First-principles data

[r²SCAN] WHfBaO6 (#65): energy of formation = -2.86 eV per atom
[r²SCAN] MnAl2VTeSe4 (Pm): energy of formation = -0.89 eV per atom
[r²SCAN] CaVO3 (P21/m): energy of formation = -2.97 eV per atom
[r²SCAN] PtCoFe2 (#123): energy of formation = -0.22 eV per atom
[r2SCAN+rVV10] Mo2ZrO7 (#14), no spin: energy of formation = -2.52 eV per atom
[r2SCAN+rVV10] WMn2Cu2Te6 (#113): energy of formation = -0.23 eV per atom
[r2SCAN+rVV10] Ho2S3O12 (#5): energy of formation = -2.26 eV per atom
[r²SCAN] Al4Ni3Fe (#229): energy of formation = -0.58 eV per atom
[r2SCAN+rVV10] Y3Hf3N7 (Cmcm): energy of formation = -2.00 eV per atom
[r2SCAN+U] Cr6GaLi7O14 (#148): energy of formation = -2.39 eV per atom
[r²SCAN] RuAuO2 (#44): energy of formation = -0.68 eV per atom
[r2SCAN+rVV10] NiNbAs2 (#194), no spin: energy of formation = -0.57 eV per atom
[r²SCAN] GeP2 (#62): energy of formation = -0.02 eV per atom
[r2SCAN+rVV10] Ga2MgSiAs4 (#121): energy of formation = -0.41 eV per atom
[r2SCAN+U+rVV10] FeKH4P4O14 (#2): energy of formation = -2.07 eV per atom
[r²SCAN] BeMn3 (#225): energy of formation = 0.02 eV per atom
[r2SCAN+rVV10] PdCu3SbSe5 (#4): energy of formation = -0.26 eV per atom
[r²SCAN] WZnN2 (#160): energy of formation = -0.41 eV per atom
[r2SCAN+rVV10] Bi2Cd2LiNa3O (#71): energy of formation = -0.70 eV per atom
[r2SCAN+U] Fe3MgO4 (#10): energy of formation = -1.81 eV per atom
[r²SCAN] AlPtHfLi (#186): energy of formation = -0.75 eV per atom
[r²SCAN] RuSr2IO6 (#2): energy of formation = -1.84 eV per atom
[r²SCAN] CoTe (#194): energy of formation = -0.04 eV per atom [experiment: formation enthalpy = -37.6 kJ/mol, or -0.195 eV/atom (NiAs type, 298 K)]
[r²SCAN] NbNi2Si (#4): energy of formation = -0.58 eV per atom
[r2SCAN+rVV10] HfZn3S5 (#51): energy of formation = -1.22 eV per atom
[r²SCAN] B2 BePd: energy of formation = -0.58 eV per atom
[r²SCAN] Ni2Fe4Sc2YSi6 (#139): energy of formation = -0.63 eV per atom
[r²SCAN] VBaC (#129): energy of formation = -0.32 eV per atom
[r2SCAN+rVV10] GaZnSe2 (#121): energy of formation = -0.51 eV per atom
[r2SCAN+rVV10] NiBi2SiS6 (#2): energy of formation = -0.46 eV per atom
[r²SCAN] NbCu3BaO5 (#2): energy of formation = -1.94 eV per atom
[r²SCAN] Ca2Sb2O7 (P3121): energy of formation = -2.35 eV per atom